{"formula": "CsGeH3", "sg": "R3m", "xc": "r²SCAN", "Debye temperature from elastic constants [K]": 123.9}